Computed values

When Cr3N in P6322 (ε_biax = -3% in the (0001) plane) is calculated with DFT-r2SCAN, the lattice constant a is 4.494 angstrom, the unit-cell edge length c is 4.431 angstrom, the mass density is 7.285 g/cm³, the nearest-neighbor distance averaged over all atoms is 1.885 angstrom, the shortest Cr–neighbor distance in the first coordination shell is 1.885 angstrom and the distance from Cr to its farthest first-shell neighbor is 1.885 angstrom.
When ScBr2I in C2/m is calculated with PET-OMat-S+D3(BJ) (machine-learned potential), the E_form is -1.88 eV per atom.
We ran DFT-HSE06 on Li4CuNCl2 in Immm and found that its E_form is -1.12 eV per atom.
We ran DFT-r2SCAN on Sr3CaSe8 in P2 (+2.4% uniaxial strain along [001]) and found that its computed minimum vertical band gap is 0.822 eV.
When SrNiSn2Ge in I4mm is calculated with DFT-PBEsol, the intrinsic resistivity at 300 K is 21.6 μΩ-cm.
When La2MgZnN in P4/mmm is calculated with DFT-r2SCAN, the density of states within about 0.2 eV of the Fermi energy is 0.677 states/eV per atom.
When MgLa2SiO6 in I4/m is calculated with DFT-r2SCAN, the softest optical mode frequency at q = 0 (negative if unstable) is -37.71 cm^-1, the mean clamped-ion dielectric constant is 4.372, the orientationally averaged refractive index in the long-wavelength limit is 2.091 and the Δn (ne − no) is 0.030.
We ran PET-OMAD-S (machine-learned potential) on NbVRuC in P-6m2 and found that its E_form is -0.37 eV per atom.
When ordered Sn0.4Ge0.6 in R-3m is calculated with SCAN, the density of states within about 0.2 eV of the Fermi energy is 0.083 states/eV per atom.
We ran mBJ on Li4BaAs2 in R-3m and found that its hole conductivity effective mass (directional harmonic mean) is 0.502 m_e.
We ran PBEsol on HSE06 bands with spin–orbit coupling on GaAl2P2As in P3m1 (ε_biax = +1.5% in the (0001) plane) and found that its directionally averaged electron mobility at room temperature is 361.7 cm²/(V s), its average electron mobility in the strained plane at room temperature is 396.5 cm²/(V s), its out-of-plane component of the electron mobility μn under in-plane strain (300 K) is 292.2 cm²/(V s), its μp at room temperature (isotropic average) is 170.9 cm²/(V s), its average μh in the strain plane at room temperature is 131.4 cm²/(V s) and its p-type carrier mobility at room temperature, perpendicular to the plane of applied strain is 249.8 cm²/(V s).
We ran SG4 on Ca5MgGe2O2 in Imm2 and found that its computed Eg is 0.00 eV.
We ran DFT-PBEsol on RaBe2AsP in Cmcm and found that its volume per atom is 19.1 A^3/atom.
We ran DFT-r2SCAN on PbMg3SeTe3 in P3m1 and found that its E_form is -0.93 eV per atom.
When InGaBAlP4 in Pm is calculated with rev-vdW-DF2 (remark: doubtful: it includes the strain energy of another functional's geometry), the E_form is -0.20 eV per atom.
When NaLuO2 in R3m is calculated with B3PW91, the computed Eg is 5.48 eV.
We ran DFT-r2SCAN on InGa2AlSb4 in I-4 and found that its hole conductivity effective mass (directional harmonic mean) is 0.097 m_e.
When ZrTiVS6 in P3m1 is calculated with r2SCAN+D3(BJ) (remark: without LO-TO splitting), the highest-frequency Γ mode without LO–TO splitting is 391 cm^-1.
We ran PET-OMAD-S (machine-learned potential) on Hf2MoPd in Fm-3m and found that its Hill shear modulus is 64.06 GPa, its E_VRH is 169.6 GPa, its c11 is 239.7 GPa, its c12 is 120.3 GPa, its c44 is 67.15 GPa and its Poisson's ratio (Hill) is 0.324.
We ran DFT-PBEsol on Ir5Pt3 in P4/mmm (at 5 GPa) (remark: without LO-TO splitting) and found that its highest-frequency Γ mode without LO–TO splitting is 208 cm^-1.
We ran DFT-r2SCAN on Au3SnBi2 in I4/mmm (remark: without LO-TO splitting) and found that its highest-frequency Γ mode without LO–TO splitting is 111 cm^-1.
We ran HISS on TiSnS4 in Cm and found that its computed Eg is 1.60 eV.
When Cu3GeN in Pm-3m is calculated with DFT-HSE06, the density of states within about 0.2 eV of the Fermi energy is 0.295 states/eV per atom.
We ran DFT-HSE06 on VFeF6 in R-3 (ε_biax = +2% in the (0001) plane) and found that its net spin moment is 0.38 μ_B/atom.
We ran DFT-PBEsol on NbMo2Pt in P4/mmm and found that its E_form is -0.17 eV per atom.
We ran DFT-PBEsol on MgHf2Ir in Fm-3m and found that its Debye temperature from elastic wave velocities is 190.2 K.
When TiIrSi in P-62m is calculated with DFT-PBEsol, the density of states within about 0.2 eV of the Fermi energy is 0.676 states/eV per atom.
When ordered KLiSe0.5Te0.5 in P4mm (-2.4% strain applied along the [110] axis) is calculated with DFT-HSE06, the volume per atom is 26.8 A^3/atom.
We ran DFT (LDA) on ordered Rb0.5K0.5Sr0.25Ca0.75Sb in Fmm2 and found that its effective mass of electrons is 0.21 m_e.
When ordered Si1.5Ge0.5N2O in P1 is calculated with r2SCAN+D3(BJ)-ATM, the εs is 6.7.
We ran MACE-MPA-0 (machine-learned potential) on Ba4GeP in P4/mmm and found that its c44 is 6.02 GPa, its Poisson's ratio (Hill) is 0.344, its aggregate compressional wave velocity VP is 3.027 km/s, its transverse sound velocity vt of the polycrystalline aggregate is 1.478 km/s and its Debye temperature from elastic wave velocities is 144.5 K.
When Sc2PbSnO6 in R3 (ε_biax = +2% in the (0001) plane) is calculated with DFT-HSE06, the volume per atom is 13.3 A^3/atom.